formula, space group, system, method, result
ordered W0.375Mo0.625, No. 25, -, mBEEF, electronic density of states near the Fermi level (within about 0.4 eV) 0.542 states/eV per atom
Ta3B2, No. 127, "(101) face, 5.8 Å film", r2SCAN, average nearest-neighbor distance 2.157 angstrom; film thickness (nucleus to nucleus) 4.989 angstrom; shortest interatomic distance d_min 1.804 angstrom
HfGe3Si2N8, No. 12, "P_N (next to 1 Ge, 1 Hf and 2 Si), 1 in 16", N12-SX, theoretical widest DOS gap near the Fermi level E_F 1.471 eV; theoretical E_gap (HOMO-LUMO) 1.471 eV
kotulskite (palladium monotelluride), No. 194, "(10-10) face, 10.8 Å film", SCAN+rVV10, surface energy γ 0.67 J m⁻²
Sr2BiSbV2O10, No. 1, -, HSE06, crystallographic density D_x 4.938 g/cm3; average nearest-neighbor distance 1.888 angstrom; a 5.876 angstrom; cell length b 7.083 angstrom; cell length c 7.233 angstrom; average bond length from Bi to its 5 closest atoms 2.282 angstrom
low-temperature orthorhombic sodium cyanide, No. 59, "(001) face, 19.4 Å film", PBEsol, surface energy γ 0.48 J m⁻²
MnCoGa, No. 107, "(100) face, 4.4 Å film", PBEsol, surface energy γ 2.16 J m⁻²
V7Ru, No. 139, "(100) face, 6.3 Å film", vdW-DF2, electronic density of states near the Fermi level (within about 0.2 eV) 1.367 states/eV per atom